Ba3HfSnPbO9 (#156) (lattice parameters set to Ba3HfTiSnO9 values) was studied in PBEsol, where its static dielectric constant equals 25. Within evGW@r2SCAN, In5P3AsSb (#8) (+1.5% (001) biaxial strain) is found to have a computed band gap of 0.6 eV. Within LDA, Sc3NiGa3Ge2 (#189) is found to have a computed band gap of 0.0 eV. Tl4InP3S3 (#25) was studied in rSCAN (remark: doubtful: it includes the strain energy of another functional's geometry), where its formation energy equals -0.1 eV/atom. Within B3LYP, AuO2F6 (#2) (pressurized to 3 GPa) is found to have a net magnetic moment of 0.1 μB/atom. Within WC, SnSiGe2 (#115) (-2.25% (001) biaxial strain) (remark: doubtful: the gap is so narrow that the bands may be crossed or inverted) is found to have a computed band gap of 0.0 eV. HfTe (#109) ([110], [001] shear strain component = +6.75%) was studied in TM, where its energy relative to the unstrained cell equals 17.60 meV/atom and its shear stress equals 3.786 GPa. Within PBEsol, Al3B2Sb5 (R3m) is found to have a lowest optical phonon at the zone centre (negative if imaginary) of 35.44 cm⁻¹. In5As3Sb2 (I-4m2) was studied in r²SCAN, where its lattice constant a equals 4.456 Å, its lattice constant c equals 31.32 Å, its density equals 5.567 g/cm³ and its mean distance to the nearest neighbour equals 2.711 Å. Ba2TiPbO6 (#225) was studied in LDA, where its mean electronic relative permittivity equals 6.112, its long-wavelength refractive index (mean over directions) equals 2.472 and its birefringence (extraordinary less ordinary index) equals 0.000. Within r²SCAN, CaTlSeI (#160) is found to have a mean electron effective mass of 1.27 m_e. Within r²SCAN, TiMoGe2Si2 (#38) (uniaxial ε_[001] = +2%, ε⊥ = 0) is found to have a density of states within about 0.2 eV of the Fermi level of 0.405 states/eV per atom, an energy relative to the unstrained cell of 6.072 meV/atom and a uniaxial stress, positive in tension of 6.570 GPa. Sr3GaO (#221) was studied in HSEsol, where its volume equals 26 Å³/atom. Within WC, Ca2PdAu (#225) (+0.5% (110) biaxial strain) is found to have a density of states within about 0.2 eV of the Fermi level of 0.464 states/eV per atom and a mean Fermi velocity of 6.874 10⁵ m/s. Within vdW-DF-cx, Al4NAs3 (#38) (+2% (010) biaxial strain) (remark: doubtful: the average over energy may be far from the value at the Fermi level itself, and can even change the other way) is found to have a density of states within about 0.2 eV of the Fermi level of 0.120 states/eV per atom. Li2MgCdN2 (#160) (lattice parameters set to Li2MgZnN2 values) was studied in CAM-B3LYP, where its computed smallest direct gap equals 5.231 eV.